rev-vdW-DF2 gives BSeF (R3m) an incompressibility of 34 GPa. GGA-PBEsol gives VMoP₂ (No. 26) (2 + 2 superlattice) an incompressibility of 212 GPa. GGA-PBEsol gives Zr₂NbIr (No. 40) an incompressibility of 177 GPa. GGA-PBEsol predicts that Cu₂In₂S₃Te (No. 5) has an incompressibility of 68 GPa. HSEsol predicts that RhCuTe₄ (No. 10) has an incompressibility of 43 GPa. GGA-PBEsol gives Mn₆ZnGaSn₄ (No. 191) an incompressibility of 88 GPa. SevenNet-0 (machine-learned potential) predicts that Ba₂ZnSbO₆ (No. 225) has an incompressibility of 102 GPa. GGA-PBEsol gives CaAl₂Ge₂O₈ (No. 147) an incompressibility of 96 GPa. GGA-PBEsol gives SrCoRuGe₂ (No. 119) an incompressibility of 91 GPa. SevenNet-l3i5 (machine-learned potential) predicts that LaLu₂Cu (No. 99) has an incompressibility of 48 GPa. PET-OMat-S+D3(BJ) (machine-learned potential) predicts that Li₂ThSnSe₄ (No. 10) has an incompressibility of 42 GPa. MACE-MPA-0 (machine-learned potential) gives B4Al3Sb4As3 (R3m) an incompressibility of 84 GPa. MACE-MPA-0 (machine-learned potential) predicts that Fe₉Al₂Zn (No. 164) has an incompressibility of 159 GPa. PET-OMAD-S (machine-learned potential) gives ScCu₄Ga (No. 65) an incompressibility of 120 GPa. PET-OMat-S (machine-learned potential) gives RbNaZnSe2 (I-4m2) an incompressibility of 21 GPa. PET-OMAD-S (machine-learned potential) predicts that SrAgZnGa2 (I-4m2) has an incompressibility of 59 GPa. PET-OMat-S+D3(BJ) (machine-learned potential) gives Li₄CaP₂ (No. 166) an incompressibility of 50 GPa. GGA-PBEsol gives La2Pd2O3N (Fmmm) an incompressibility of 158 GPa. PET-OMat-S (machine-learned potential) gives Ni₅Ag₃ (No. 65) an incompressibility of 147 GPa. r2SCAN meta-GGA gives GeHf₃O₈ (No. 10) an incompressibility of 237 GPa. GGA-PBEsol predicts that Hf2TiVN (P4/mmm) has an incompressibility of 177 GPa. GGA-PBEsol predicts that Na₂Au₂SnPbO₄ (No. 5) has an incompressibility of 44 GPa. PET-MAD-S 1.6 (machine-learned potential) predicts that TaNb5V4 (Amm2) has an incompressibility of 139 GPa. PET-OMat-S (machine-learned potential) predicts that Zr₂RuZn₂ (No. 139) has an incompressibility of 111 GPa.